DFT results

Crystal; System; Functional; Remark; Result
amorphous indium-gallium oxide (3:1 In:Ga); O atom (of those within 4 Å) whose 1s level changes most at interstitial H (charge -1); r²SCAN; "such values missed their lab check; a learned potential made the glass; some sites may ionize in a larger cell; some sites aren't minima in HSE06; some sites include a lasting rearrangement of the glass; most sites probably have a lower form"; "absolute value of C_Q(¹⁷O), averaged over the 3 sites with 3 In + 1 Ga coordination 2.99 MHz; size of the quadrupole coupling C_Q of ¹⁷O, mean over the 8 sites where it's bonded to 4 In 2.59 MHz; absolute value of C_Q(¹⁷O), averaged over the 3 sites with 1 In + 2 Ga coordination 5.65 MHz"
amorphous mixed oxide of indium, gallium and zinc in the atomic proportions 10:1:1; hydroxyl's O at interstitial H (charge +1); LAK on r2SCAN geometries; "such values missed their lab check; a learned potential made the glass; some sites aren't minima in HSE06; some sites include a lasting rearrangement of the glass"; size of the quadrupole coupling C_Q of ¹⁷O, mean over the 13 sites where it's bonded to 3 In 5.60 MHz
low-density amorphous structure of InGaZnO4 at 4.75 grams per cubic centimetre; "hydroxyl's O at interstitial H (charge -1; with two electrons trapped on metals)"; LAK on r2SCAN geometries; "such values missed their lab check; a learned potential made the glass; some sites may ionize in a larger cell; some sites aren't minima in HSE06; some sites include a lasting rearrangement of the glass; most sites are probably less stable than at charge +1"; "average absolute ¹⁷O quadrupole coupling constant C_Q for 34 sites 6.25 MHz; smallest magnitude of C_Q = e²qQ/h for ¹⁷O among 34 sites 4.38 MHz; largest absolute ¹⁷O NQCC (C_Q) of 34 oxygen sites 7.91 MHz; 1σ spread in the magnitude of C_Q(¹⁷O) across 34 sites 0.83 MHz"